Relaxed structures from a DFT study of these cases:
- (cyclopentadienyl)tris(dimethylamido)hafnium adsorbed on a full inhibitor layer of 1-octanethiol (bound by OctSH + OH* → C8H17S* + H2O; 4.2 per nm²) on amorphous HfO2 with 6.7 OH per nm²
- the reaction [C8H17S]* + HfCp(NMe2)3 → NMe2* + [C8H17S]Hf(C5H5)(NMe2)2 (HfCp(NMe2)3 = (cyclopentadienyl)tris(dimethylamido)hafnium) at a full inhibitor layer of 1-octanethiol (bound by OctSH + OH* → C8H17S* + H2O; 4.2 per nm²) on amorphous HfO2 with 6.7 OH per nm²
- the reaction O-H* + HfCp(NMe2)3 → O-Hf(C5H5)(NMe2)2* + HNMe2 (HfCp(NMe2)3 = (cyclopentadienyl)tris(dimethylamido)hafnium) at a full inhibitor layer of 1-octanethiol (bound by OctSH + OH* → C8H17S* + H2O; 4.2 per nm²) on amorphous HfO2 with 6.7 OH per nm²
- (cyclopentadienyl)tris(dimethylamido)hafnium adsorbed on a full inhibitor layer of 1-octanethiol (bound by OctSH + OH* → C8H17S* + H2O; 4.2 per nm²), less one molecule per cell, on amorphous HfO2 with 6.7 OH per nm²
- the reaction [C8H17S]* + HfCp(NMe2)3 → NMe2* + [C8H17S]Hf(C5H5)(NMe2)2 (HfCp(NMe2)3 = (cyclopentadienyl)tris(dimethylamido)hafnium) at a full inhibitor layer of 1-octanethiol (bound by OctSH + OH* → C8H17S* + H2O; 4.2 per nm²), less one molecule per cell, on amorphous HfO2 with 6.7 OH per nm²
- the reaction O-H* + HfCp(NMe2)3 → O-Hf(C5H5)(NMe2)2* + HNMe2 (HfCp(NMe2)3 = (cyclopentadienyl)tris(dimethylamido)hafnium) at a full inhibitor layer of 1-octanethiol (bound by OctSH + OH* → C8H17S* + H2O; 4.2 per nm²), less one molecule per cell, on amorphous HfO2 with 6.7 OH per nm²

They can include metastable forms and reference structures, such as a clean host or a free molecule. Learned potentials proposed many of the starting structures, and made any amorphous part.

A slab (C41H94Hf29N2O59S4), relaxed in r2SCAN+rVV10 with the first 49 atoms held:
229
Lattice="11.0452 0 0 -0.3012 10.8186 0 0 0 37.5" pbc="T T F"
H 3.936 6.808 6
O 4.147 7.473 6.655
H 0.503 1.544 7.021
H 2.618 3.776 7.005
O 1.034 0.885 7.479
O 1.971 3.436 7.627
H 6.892 8.544 7.691
O 1.544 9.102 7.87
O 9.528 8.735 8.066
Hf 3.057 7.979 8.209
H 4.377 10.627 8.22
O 2.018 6.307 8.3
O 4.565 9.685 8.312
O 6.901 8.257 8.61
Hf -0.088 9.996 8.559
O 10.165 4.413 8.75
Hf 2.333 1.742 8.914
O 4.261 1.958 8.916
Hf 1.026 4.792 8.981
H 6.879 6.044 8.958
O 9.872 0.572 9.287
O 6.962 5.309 9.578
O 7.571 2.533 9.751
Hf 8.725 8.243 9.782
O 1.72 0.124 9.932
Hf 5.617 9.168 10.042
O 1.548 3.061 10.13
Hf 8.717 4.309 10.109
O 3.958 7.954 10.117
Hf 5.618 2.347 10.356
O 9.403 6.454 10.39
O 10.53 9.066 10.431
O 5.564 0.263 10.567
Hf 8.797 1.012 10.78
O 7.66 9.826 10.836
O 0.983 5.385 10.872
O 5.046 4.194 10.951
O 6.887 7.56 10.973
O 9.74 2.813 11.216
Hf 6.206 5.764 11.69
O 1.466 8.172 11.661
Hf 0.733 10.249 11.7
Hf -0.152 6.857 11.828
Hf 0.517 3.438 11.92
O 7.726 4.499 11.956
O 4.279 2.079 12.061
O 6.846 1.814 12.203
Hf 3.387 7.977 12.179
O 5.192 9.052 12.168
O 9.986 0.179 12.239
O 1.014 1.498 12.366
O 4.148 6.145 12.368
O 10.304 5.042 12.623
O 2.8 10.182 12.589
Hf 5.135 0.318 12.671
Hf 4.02 3.949 12.751
O 9.378 8.109 12.8
Hf 7.357 8.685 12.77
O 2.055 4.114 13.184
O 6.77 6.867 13.441
O 5.781 4.411 13.536
O 6.654 10.454 13.541
Hf 7.418 3.208 13.578
O 0.428 9.878 13.732
O 0.376 6.896 13.929
Hf 10.733 1.042 13.972
O 8.829 1.782 14.248
O -0.048 3.121 14.225
O 2.999 8.115 14.291
O 4.351 0.319 14.585
O 3.871 2.994 14.602
Hf 10.361 5.148 14.6
O 8.341 4.767 14.737
Hf 2.247 10.126 14.745
Hf 10.089 8.574 14.755
O 7.874 8.658 14.912
O 1.55 1.138 15.048
O 6.493 2.044 15.021
Hf 1.918 3.172 15.088
Hf 7.824 0.266 15.154
H 5.324 5.245 15.182
Hf 7.464 6.582 15.33
O 9.52 10.513 15.325
Hf 1.886 6.978 15.519
O 1.077 5.006 15.686
O 9.538 6.796 15.671
O 5.659 5.777 15.928
O 0.898 8.633 15.924
Hf 4.77 1.752 16.043
H 7.644 3.654 16.456
O 6.401 0.216 16.62
H 9.98 3.346 16.742
O 3.032 2.844 16.807
O 3.126 6.425 16.927
H 10.715 1.039 17.03
H 5.95 10.31 17.234
H 4.781 9.064 17.436
S 3.029 10.778 17.354
C 7.568 3.61 17.535
H 8.26 1.583 17.624
H 0.901 2.162 17.563
C 10.956 1.771 17.808
C 9.958 2.923 17.76
H 2.813 2.966 17.762
H 7.84 4.591 17.926
S 6.756 7.1 17.855
S 5.826 3.336 17.973
C 8.509 2.557 18.068
Hf 4.509 5.684 18.084
C 4.042 9.465 18.136
H 3.35 8.638 18.298
H 10.286 3.729 18.427
H 9.643 10.143 18.53
H 9.36 6.14 18.637
H 6.177 0.743 18.93
H 8.391 8.485 18.856
H 0.985 0.502 19.148
C 0.027 1.032 19.138
H 8.358 2.433 19.145
H 6.765 10.055 19.116
C 7.889 7.581 19.197
C 9.951 0.027 19.375
H 8.988 0.534 19.358
S 3.042 3.895 19.527
C 4.65 9.859 19.49
C 5.949 10.657 19.537
C 8.905 6.509 19.562
H 4.22 1.804 19.663
O 4.017 6.59 19.685
H 0.065 1.763 19.952
H 7.325 5.107 20.044
H 4.798 8.912 20.02
H 3.887 10.407 20.05
H 9.718 6.988 20.123
H 7.263 7.851 20.05
H 2.686 8.658 20.11
H 8.935 4.46 20.214
H 0.69 5.112 20.157
C 3.878 2.514 20.415
C 8.337 5.358 20.393
H 10.51 9.285 20.576
C 9.76 10.071 20.685
H 1.299 9.482 20.817
H 7.623 0.75 20.917
H 2.316 1.126 20.922
H 4.765 2.928 20.898
H 0.088 3.619 20.889
H 8.817 9.552 20.869
C 6.633 0.283 20.952
C 2.128 8.797 21.027
C 0.39 4.658 21.107
H 5.953 1.08 21.264
C 2.944 1.862 21.433
Hf 2.983 5.912 21.401
H 10.557 5.201 21.45
N 1.674 7.514 21.504
H 7.023 9.212 21.737
H 0.368 0.51 21.839
H 2.28 2.631 21.83
H 5.664 7.332 21.774
H 2.777 9.316 21.756
C 10.394 0.124 21.89
H 5.769 4.655 21.887
C 8.304 5.619 21.901
H 9.725 0.989 21.952
C 6.346 10.024 22.028
N 1.433 4.721 22.101
H 5.354 9.567 22.122
H 7.454 6.247 22.171
H 9.188 6.194 22.201
H 4.225 0.318 22.257
H 7.457 3.675 22.331
H -0.141 8.227 22.332
C 5.076 6.702 22.42
H 9.187 3.763 22.52
C 5.118 5.287 22.468
C 3.683 1.203 22.598
C 0.774 7.695 22.626
C 8.262 4.323 22.704
H 10 10.383 22.824
H 4.451 1.892 22.975
H 0.547 3.115 23.146
H 0.488 6.737 23.055
H 7.98 0.357 23.262
C 0.949 4.129 23.32
C 4.063 7.139 23.298
H 2.049 0.056 23.388
C 4.132 4.854 23.38
H 1.239 8.297 23.426
C 6.776 10.567 23.384
H 3.759 8.163 23.465
H 3.899 3.829 23.622
C 2.763 0.805 23.745
H 6.306 0.431 23.76
H 0.119 4.708 23.764
C 3.476 5.999 23.889
H 7.817 8.806 24.04
H 2.167 1.672 24.052
H 1.731 4.047 24.073
C 8.087 4.533 24.199
H 7.169 5.105 24.383
C 7.045 9.486 24.422
H 7.198 2.622 24.602
H 8.913 5.151 24.577
H 2.653 6.009 24.586
H 6.147 8.872 24.558
H 3.745 10.165 24.689
H 8.941 2.642 24.763
C 3.519 0.272 24.958
C 8.035 3.224 24.976
H 0.616 10.036 25.136
H 4.3 0.993 25.23
H 8.399 10.659 25.644
H 1.769 8.828 25.667
C 7.485 10.068 25.759
C 1.273 9.759 25.967
C 2.631 0.02 26.175
H 6.716 10.73 26.166
H 2.136 0.958 26.456
C 7.891 3.426 26.477
H 7.682 9.289 26.497
H 6.976 3.976 26.709
H 8.731 4 26.876
H 7.855 2.474 27.011
H 10.721 8.745 27.04
H 2.957 10.557 27.028
C 0.431 9.515 27.212
H -0.089 10.426 27.516
H 1.054 9.193 28.05

A slab (C32H78Hf28O59S4), relaxed in r2SCAN+rVV10 with the first 49 atoms held:
201
Lattice="11.0452 0 0 -0.3012 10.8186 0 0 0 35" pbc="T T F"
H 3.936 6.808 6
O 4.147 7.473 6.655
H 0.503 1.544 7.021
H 2.618 3.776 7.005
O 1.034 0.885 7.479
O 1.971 3.436 7.627
H 6.892 8.544 7.691
O 1.544 9.102 7.87
O 9.528 8.735 8.066
Hf 3.057 7.979 8.209
H 4.377 10.627 8.22
O 2.018 6.307 8.3
O 4.565 9.685 8.312
O 6.901 8.257 8.61
Hf -0.088 9.996 8.559
O 10.165 4.413 8.75
Hf 2.333 1.742 8.914
O 4.261 1.958 8.916
Hf 1.026 4.792 8.981
H 6.879 6.044 8.958
O 9.872 0.572 9.287
O 6.962 5.309 9.578
O 7.571 2.533 9.751
Hf 8.725 8.243 9.782
O 1.72 0.124 9.932
Hf 5.617 9.168 10.042
O 1.548 3.061 10.13
Hf 8.717 4.309 10.109
O 3.958 7.954 10.117
Hf 5.618 2.347 10.356
O 9.403 6.454 10.389
O 10.53 9.066 10.431
O 5.564 0.263 10.567
Hf 8.797 1.012 10.78
O 7.66 9.826 10.836
O 0.983 5.385 10.872
O 5.046 4.194 10.951
O 6.887 7.56 10.973
O 9.74 2.813 11.216
Hf 6.206 5.764 11.69
O 1.466 8.172 11.661
Hf 0.733 10.249 11.7
Hf -0.152 6.857 11.828
Hf 0.517 3.438 11.92
O 7.726 4.499 11.956
O 4.279 2.079 12.061
O 6.846 1.814 12.203
Hf 3.387 7.977 12.179
O 5.192 9.052 12.168
O 9.964 0.198 12.267
O 1.008 1.503 12.365
O 4.176 6.142 12.362
O 10.294 5.029 12.6
O 2.791 10.186 12.573
Hf 5.13 0.307 12.668
Hf 7.382 8.723 12.737
Hf 4.006 3.939 12.774
O 9.394 8.106 12.799
O 2.052 4.146 13.216
O 6.798 6.896 13.434
O 5.779 4.377 13.548
O 6.665 10.474 13.514
Hf 7.443 3.172 13.582
O 0.413 9.901 13.717
O 0.376 6.86 13.929
Hf 10.779 1.08 14.012
O 2.956 8.067 14.24
O 8.844 1.796 14.298
O -0.011 3.15 14.26
O 4.399 0.155 14.604
O 3.854 2.861 14.605
Hf 10.281 5.139 14.591
Hf 2.212 10.08 14.738
O 8.302 4.76 14.776
Hf 10.129 8.621 14.76
H 5.657 5.02 14.861
O 7.899 8.754 14.874
O 6.468 1.993 14.997
O 1.567 1.169 15.084
Hf 7.843 0.229 15.156
Hf 1.949 3.347 15.183
Hf 7.506 6.69 15.291
Hf 1.881 6.842 15.446
O 9.566 10.548 15.385
O 3.205 5.208 15.683
O 5.848 5.556 15.714
O 9.504 6.844 15.655
O 0.774 5.022 15.876
O 0.895 8.62 15.861
Hf 4.732 1.654 15.974
O 6.49 0.196 16.705
H 7.686 3.336 16.736
O 2.955 2.691 16.942
O 3.055 7.217 17.15
Hf 4.439 5.616 17.189
H 5.952 10.191 17.159
S 3.231 10.381 17.18
S 6.292 7.569 17.483
H 3.224 8.113 17.493
H 2.528 2.242 17.675
H 9.96 2.838 17.65
C 7.357 3.565 17.75
S 5.556 3.279 17.844
H 1.384 0.363 17.918
H 7.53 4.636 17.913
H 8.06 9.642 18.397
C 1.917 10.677 18.415
H 7.939 1.693 18.63
C 9.625 3.056 18.675
H 1.558 9.687 18.705
C 8.131 2.763 18.779
H 9.794 4.131 18.824
H 8.2 7.135 18.9
C 7.292 7.733 19.013
C 7.62 9.19 19.294
H 10.416 1.2 19.436
H 2.787 1.703 19.433
H 4.834 0.425 19.519
H 0.488 2.553 19.51
H 6.684 9.727 19.487
C 2.702 0.628 19.642
S 3.918 5.736 19.649
C 10.485 2.273 19.661
H 7.763 3.011 19.78
H 6.689 7.305 19.815
H 6.236 5.164 20.055
C 4.034 0.174 20.224
H 9.584 9.054 20.183
H 3.747 9.901 20.333
H 1.92 0.543 20.403
H 5.163 3.861 20.515
C 8.577 9.384 20.469
C 5.291 4.945 20.563
H 8.653 10.461 20.663
C 10.132 2.501 21.129
H 6.405 1.243 21.297
H 9.128 2.113 21.343
H 10.092 3.58 21.331
H 4.084 1.904 21.51
C 4.322 0.834 21.568
H 8.364 7.604 21.687
H 0.139 0.771 21.846
C 8.165 8.68 21.76
H 1.088 2.247 21.869
H 7.082 8.777 21.907
H 5.769 10.441 21.869
C 5.778 0.672 21.992
C 5.374 5.399 22.01
C 0.087 1.845 22.071
H 5.391 6.493 22.063
H 3.652 0.414 22.327
H 7.51 5.293 22.279
H 6.693 3.754 22.457
H 4.468 5.081 22.538
C 6.609 4.822 22.696
H 9.969 9.2 22.817
C 8.883 9.254 22.973
H 8.642 10.323 23.045
C 6.07 1.098 23.428
C 10.816 2.019 23.549
H 7.156 1.183 23.567
H 5.664 2.102 23.606
H 9.83 1.588 23.761
H 10.736 3.087 23.784
H 0.914 0.302 24.211
C 6.597 4.997 24.207
H 1.804 1.824 24.269
H 8.824 7.521 24.256
C 8.527 8.578 24.289
H 5.586 9.951 24.271
H 4.43 0.093 24.41
C 0.824 1.369 24.436
H 7.436 8.581 24.413
C 5.521 0.144 24.483
H 8.728 4.925 24.487
H 6.498 6.062 24.452
H 7.929 3.371 24.633
H 5.703 4.508 24.617
C 7.834 4.432 24.891
H 10.259 9.234 25.381
H 0.584 1.466 25.495
C 9.169 9.253 25.494
H 8.885 10.312 25.502
C 5.922 0.551 25.894
H 7.009 0.561 26.002
H 5.562 1.557 26.127
H 9.288 2.217 26.057
C 7.807 4.606 26.404
H 7.658 5.668 26.629
H 5.215 10.688 26.644
H 9.942 4.583 26.656
H 6.933 4.082 26.812
C 8.778 8.607 26.815
H 9.106 7.565 26.852
H 7.693 8.617 26.947
C 9.224 2.594 27.08
C 9.065 4.11 27.113
H 8.372 2.105 27.559
H 10.128 2.278 27.604
H 9.222 9.126 27.666
H 9.046 4.444 28.155

A slab (C43H101Hf29N3O59S4), relaxed in r2SCAN+rVV10 with the first 49 atoms held:
239
Lattice="11.0452 0 0 -0.3012 10.8186 0 0 0 37.5" pbc="T T F"
H 3.936 6.808 6
O 4.147 7.473 6.655
H 0.503 1.544 7.021
H 2.618 3.776 7.005
O 1.034 0.885 7.479
O 1.971 3.436 7.627
H 6.892 8.544 7.691
O 1.544 9.102 7.87
O 9.528 8.735 8.066
Hf 3.057 7.979 8.209
H 4.377 10.627 8.22
O 2.018 6.307 8.3
O 4.565 9.685 8.312
O 6.901 8.257 8.61
Hf -0.088 9.996 8.559
O 10.165 4.413 8.75
Hf 2.333 1.742 8.914
O 4.261 1.958 8.916
Hf 1.026 4.792 8.981
H 6.879 6.044 8.958
O 9.872 0.572 9.287
O 6.962 5.309 9.578
O 7.571 2.533 9.751
Hf 8.725 8.243 9.782
O 1.72 0.124 9.932
Hf 5.617 9.168 10.042
O 1.548 3.061 10.13
Hf 8.717 4.309 10.109
O 3.958 7.954 10.117
Hf 5.618 2.347 10.356
O 9.403 6.454 10.39
O 10.53 9.066 10.431
O 5.564 0.263 10.567
Hf 8.797 1.012 10.78
O 7.66 9.826 10.836
O 0.983 5.385 10.872
O 5.046 4.194 10.951
O 6.887 7.56 10.973
O 9.74 2.813 11.216
Hf 6.206 5.764 11.69
O 1.466 8.172 11.661
Hf 0.733 10.249 11.7
Hf -0.152 6.857 11.828
Hf 0.517 3.438 11.92
O 7.726 4.499 11.956
O 4.279 2.079 12.061
O 6.846 1.814 12.203
Hf 3.387 7.977 12.179
O 5.192 9.052 12.168
O 9.971 0.197 12.262
O 1.012 1.504 12.365
O 4.174 6.142 12.362
O 10.294 5.026 12.597
O 2.791 10.192 12.583
Hf 5.13 0.307 12.669
Hf 7.378 8.72 12.74
Hf 4.008 3.938 12.774
O 9.391 8.108 12.797
O 2.055 4.149 13.226
O 6.798 6.894 13.434
O 5.778 4.381 13.543
O 6.661 10.473 13.518
Hf 7.44 3.181 13.58
O 0.413 9.893 13.714
O 0.379 6.861 13.922
Hf 10.783 1.082 14.009
O 2.943 8.064 14.221
O 8.85 1.8 14.284
O -0.003 3.149 14.268
O 4.397 0.171 14.619
O 3.865 2.874 14.618
Hf 10.278 5.14 14.589
Hf 2.204 10.085 14.729
O 8.296 4.762 14.772
Hf 10.125 8.612 14.755
H 5.613 5.078 14.892
O 7.897 8.749 14.881
O 6.486 2.012 15.024
Hf 7.861 0.231 15.149
O 1.566 1.153 15.084
Hf 1.954 3.354 15.202
Hf 7.497 6.68 15.298
Hf 1.886 6.844 15.441
O 9.573 10.545 15.378
O 9.503 6.838 15.641
O 5.813 5.6 15.734
O 3.167 5.15 15.768
O 0.76 5.037 15.878
O 0.895 8.605 15.865
Hf 4.756 1.678 15.982
O 6.554 0.17 16.718
H 7.542 3.605 16.668
O 2.895 2.572 16.959
O 3.202 7.354 16.999
H 9.836 2.927 17.135
H 3.442 8.297 17.141
H 5.971 10.14 17.094
S 3.337 10.347 17.14
Hf 4.367 5.643 17.266
H 2.397 1.857 17.371
S 6.363 7.492 17.569
C 7.302 3.655 17.728
H 8.894 8.789 17.805
S 5.526 3.282 17.926
H 7.456 4.691 18.053
C 9.668 3.063 18.213
H 7.992 1.69 18.27
H 9.853 4.127 18.414
H 1.731 0.081 18.531
C 8.209 2.735 18.522
H 9.276 7.212 18.468
H 10.575 1.171 18.706
H 0.642 2.538 18.694
C 8.815 8.176 18.711
C 2.404 10.433 18.706
C 10.677 2.228 18.99
C 7.342 7.967 19.042
H 2.214 9.396 18.999
N 3.503 5.484 19.14
H 5.529 0.005 19.159
H 2.996 3.461 19.225
H 3.83 7.547 19.439
H 6.901 8.887 19.433
H 3.545 1.423 19.523
H 8.002 2.848 19.591
H 10.64 8.927 19.557
C 3.492 0.358 19.778
H 7.205 7.182 19.788
C 9.581 8.873 19.837
C 2.966 4.351 19.853
C 3.397 6.68 19.947
H 9.231 9.91 19.918
C 4.603 10.68 20.047
H 1.91 4.528 20.128
H 2.344 6.928 20.185
H 4.585 9.598 20.249
C 10.568 2.359 20.507
H 7.581 0.243 20.693
H 2.92 0.292 20.708
H 1.627 2.153 20.824
H 10.523 3.423 20.778
H 3.519 4.137 20.782
H 0.739 0.644 20.921
H 9.633 1.909 20.864
H 3.935 6.557 20.901
H 5.562 1.67 21.014
H 9.753 7.16 21.147
C 5.529 0.594 21.228
C 0.704 1.705 21.205
C 9.439 8.211 21.202
H 8.38 8.201 21.485
C 6.924 0.08 21.557
H 6.564 9.813 21.702
H 4.881 0.475 22.104
H 0.247 8.791 22.151
H 10.034 10.009 22.214
C 10.213 8.93 22.301
H 7.568 3.836 22.427
H 3.916 8.299 22.449
H 2.467 5.955 22.508
H 7.826 1.738 22.607
C 0.697 1.817 22.72
H 6.477 7.544 22.675
C 7.553 0.696 22.804
H 7.527 5.563 22.751
H 8.495 0.173 23.013
H 2.842 1.712 23.022
H 0.633 2.875 23.001
S 5.352 4.49 22.967
H 2.032 0.142 23.069
H 10.836 1.344 23.119
C 7.183 4.591 23.118
H 0.976 5.324 23.197
H 1.325 7.063 23.303
C 1.936 1.195 23.352
C 1.779 6.06 23.354
C 4.485 8.255 23.368
C 5.839 7.855 23.489
C 9.807 8.475 23.697
H 9.965 7.391 23.797
H 8.727 8.637 23.811
C 6.662 0.629 24.047
H 5.955 1.465 24.037
H 9.306 3.031 23.963
H 5.759 10.536 24.012
H 9.786 4.708 24.099
H 1.903 1.242 24.443
C 7.696 4.325 24.527
C 9.167 3.933 24.571
N 2.462 5.824 24.61
Hf 4.469 6.1 24.624
C 4.004 8.572 24.658
H 0.568 9.031 24.723
H 10.389 10.28 24.708
C 10.533 9.199 24.822
C 6.194 7.923 24.855
H 3.002 8.898 24.9
H 7.105 3.514 24.965
H 7.516 5.202 25.159
C 7.469 0.636 25.336
H 7.156 7.668 25.274
H 8.137 1.498 25.384
H 0.65 3.231 25.388
H 7.79 10.559 25.398
H 10.674 1.824 25.563
H 0.673 5.381 25.633
C 5.054 8.355 25.578
C 1.582 5.983 25.746
H 3.817 3.762 25.769
H 1.262 7.028 25.868
C 10.915 2.791 26.022
C 9.665 3.661 25.991
H 6.826 0.658 26.221
C 10.063 8.759 26.203
H 10.158 7.677 26.324
N 5.004 5.381 26.436
H 9.012 9.016 26.357
H 9.848 4.61 26.511
H 8.873 3.162 26.562
H 5.284 3.283 26.631
C 4.478 4.032 26.6
H 4.992 8.493 26.647
H 2.083 5.676 26.667
H 2.394 1.981 26.757
H 1.297 0.638 26.984
H 10.637 9.236 27
C 1.613 1.593 27.42
C 0.431 2.555 27.416
H 6.28 6.731 27.409
H 3.895 3.942 27.529
C 5.881 5.725 27.527
H 6.733 5.029 27.586
H 0.739 3.512 27.855
H 10.685 2.16 28.067
H 5.36 5.674 28.494
H 3.04 0.676 28.784
C 2.19 1.36 28.809
H 2.532 2.298 29.252
H 1.438 0.936 29.479

A slab (C26H67Hf28NO59S3), relaxed in r2SCAN+rVV10 with the first 49 atoms held:
184
Lattice="11.0452 0 0 -0.3012 10.8186 0 0 0 37.5" pbc="T T F"
H 3.936 6.808 6
O 4.147 7.473 6.655
H 0.503 1.544 7.021
H 2.618 3.776 7.005
O 1.034 0.885 7.479
O 1.971 3.436 7.627
H 6.892 8.544 7.691
O 1.544 9.102 7.87
O 9.528 8.735 8.066
Hf 3.057 7.979 8.209
H 4.377 10.627 8.22
O 2.018 6.307 8.3
O 4.565 9.685 8.312
O 6.901 8.257 8.61
Hf -0.088 9.996 8.559
O 10.165 4.413 8.75
Hf 2.333 1.742 8.914
O 4.261 1.958 8.916
Hf 1.026 4.792 8.981
H 6.879 6.044 8.958
O 9.872 0.572 9.287
O 6.962 5.309 9.578
O 7.571 2.533 9.751
Hf 8.725 8.243 9.782
O 1.72 0.124 9.932
Hf 5.617 9.168 10.042
O 1.548 3.061 10.13
Hf 8.717 4.309 10.109
O 3.958 7.954 10.117
Hf 5.618 2.347 10.356
O 9.403 6.454 10.39
O 10.53 9.066 10.431
O 5.564 0.263 10.567
Hf 8.797 1.012 10.78
O 7.66 9.826 10.836
O 0.983 5.385 10.872
O 5.046 4.194 10.951
O 6.887 7.56 10.973
O 9.74 2.813 11.216
Hf 6.206 5.764 11.69
O 1.466 8.172 11.661
Hf 0.733 10.249 11.7
Hf -0.152 6.857 11.828
Hf 0.517 3.438 11.92
O 7.726 4.499 11.956
O 4.279 2.079 12.061
O 6.846 1.814 12.203
Hf 3.387 7.977 12.179
O 5.192 9.052 12.168
O 9.98 0.2 12.263
O 1.016 1.505 12.374
O 4.175 6.14 12.358
O 10.296 5.033 12.607
O 2.798 10.203 12.575
Hf 5.132 0.304 12.669
Hf 7.377 8.702 12.749
Hf 4.025 3.941 12.786
O 9.397 8.114 12.806
O 2.055 4.099 13.182
O 6.779 6.885 13.452
O 6.681 10.464 13.5
Hf 7.469 3.169 13.57
O 5.798 4.359 13.552
O 0.431 9.918 13.728
O 0.382 6.863 13.919
Hf 10.794 1.082 14.015
O -0.016 3.158 14.249
O 2.965 8.11 14.222
O 8.861 1.781 14.287
O 4.429 0.142 14.624
O 3.874 2.818 14.62
Hf 10.277 5.148 14.603
O 8.305 4.748 14.779
Hf 10.139 8.613 14.766
Hf 2.226 10.095 14.751
H 5.662 5.001 14.884
O 7.891 8.742 14.902
O 6.498 1.962 14.989
Hf 7.871 0.194 15.145
O 1.59 1.211 15.126
Hf 1.938 3.372 15.128
Hf 7.484 6.66 15.334
O 3.179 5.197 15.38
Hf 1.911 6.85 15.393
O 9.586 10.537 15.382
O 9.499 6.838 15.639
O 5.831 5.476 15.771
O 0.778 5.023 15.892
O 0.915 8.622 15.861
Hf 4.804 1.662 15.967
H 7.827 3.053 16.643
O 6.554 0.13 16.705
O 3.118 3.117 16.983
O 3.178 7.067 17.023
Hf 4.259 5.195 17.105
H 5.935 10.124 17.097
S 3.279 10.419 17.183
H 10.175 2.573 17.4
H 3.414 7.887 17.478
H 8.705 8.875 17.527
C 7.576 3.426 17.635
H 7.714 4.511 17.623
S 6.407 7.164 17.63
H 2.815 2.92 17.878
S 5.797 3.144 17.921
H 1.519 0.398 18.127
H 10.079 4.146 18.173
C 9.939 3.072 18.352
H 1.603 5.463 18.514
C 2.1 10.724 18.543
H 9.226 7.584 18.592
C 8.649 8.515 18.56
C 8.472 2.807 18.691
H 8.286 1.728 18.752
C 7.195 8.217 18.896
H 1.788 9.74 18.903
H 6.624 9.146 18.993
H 0.903 2.805 19.054
N 3.628 5.224 19.081
H 10.318 9.707 19.183
H 3.17 1.762 19.343
H 8.771 10.528 19.297
H 5.054 0.144 19.362
C 10.93 2.617 19.419
C 2.267 5.629 19.37
C 9.27 9.567 19.474
H 10.855 1.532 19.562
H 2.195 6.7 19.633
C 3.017 0.725 19.672
H 8.221 3.224 19.671
H 7.11 7.684 19.844
H 5.463 4.967 20.061
C 4.354 0.222 20.201
H 1.858 5.062 20.217
C 4.443 5.295 20.27
H 2.286 0.778 20.487
H 6.957 0.705 20.64
H 10.73 4.409 20.588
H 3.941 10.028 20.611
H 4.49 6.322 20.671
H 4.94 2.18 20.834
C 10.772 3.325 20.761
C 9.189 9.242 20.96
H 4.042 4.657 21.075
C 4.957 1.16 21.239
H 9.815 3.055 21.223
H 1.822 3.176 21.246
H 9.625 8.254 21.15
H 8.138 9.179 21.264
H 9.837 0.466 21.516
C 6.401 0.804 21.581
H -0.085 10.27 21.628
C 0.854 3.012 21.737
C 9.88 10.289 21.823
H 0.829 1.946 21.995
H 7.04 2.818 21.98
H 4.335 1.169 22.142
H 6.136 10.638 22.065
H 8.171 1.591 22.52
C 7.103 1.833 22.462
H 0.83 4.904 22.749
C 0.8 3.84 23.013
C 9.62 10.114 23.312
H 2.908 3.694 23.488
H 10.882 3.68 23.512
H 8.538 10.163 23.492
H 9.934 9.111 23.628
H 10.336 1.34 23.814
C 6.557 1.933 23.881
H 5.505 2.234 23.856
H 0.657 0.265 24.021
C 1.941 3.514 23.967
C 10.619 0.342 24.17
H 6.581 0.939 24.343
H 1.913 2.462 24.264
H 7.319 3.92 24.302
C 7.347 2.917 24.735
H 8.396 2.618 24.804
H 1.9 4.119 24.874
C 10.29 0.216 25.651
H 9.216 0.325 25.821
H 6.952 2.981 25.751
H 10.285 10.056 26.037
H 10.8 0.977 26.243

A molecule (C17H34HfN2S), relaxed in r2SCAN+rVV10:
55
C17H34HfN2S
C 6.134 -0.543 4.715
C 5.892 -0.278 3.236
C 4.459 -0.569 2.809
C 4.203 -0.311 1.33
C 2.77 -0.602 0.906
C 2.513 -0.349 -0.575
C 1.072 -0.635 -0.98
C 0.808 -0.373 -2.454
S -0.914 -0.726 -2.971
H 7.165 -0.328 5.001
H 5.929 -1.587 4.964
H 5.481 0.076 5.335
H 6.131 0.766 3.003
H 6.576 -0.886 2.635
H 3.772 0.041 3.409
H 4.217 -1.613 3.043
H 4.889 -0.924 0.732
H 4.446 0.732 1.096
H 2.083 0.013 1.501
H 2.524 -1.644 1.142
H 2.76 0.693 -0.814
H 3.192 -0.968 -1.173
H 0.818 -1.676 -0.753
H 0.395 -0.021 -0.373
H 1.443 -1.015 -3.069
H 1.053 0.66 -2.712
Hf -2.474 0.42 -1.442
C -0.971 2.472 -1.419
C -2.072 2.741 -2.272
C -3.24 2.787 -1.478
C -2.864 2.529 -0.137
C -1.459 2.351 -0.103
H 0.058 2.377 -1.727
H -2.02 2.874 -3.342
H -4.244 2.962 -1.833
H -3.535 2.482 0.707
H -0.867 2.13 0.772
C -5.277 -0.962 -1.836
N -4.178 -0.177 -2.355
C -4.463 0.317 -3.689
H -5.467 -1.844 -2.463
H -5.062 -1.301 -0.823
H -6.208 -0.378 -1.808
H -5.366 0.945 -3.707
H -3.627 0.908 -4.074
H -4.617 -0.512 -4.393
C -2.347 -0.326 1.714
N -2.487 -0.603 0.305
C -2.519 -2.044 0.074
H -1.399 -0.722 2.109
H -2.375 0.744 1.91
H -3.155 -0.796 2.292
H -3.36 -2.51 0.606
H -1.592 -2.524 0.418
H -2.624 -2.274 -0.99
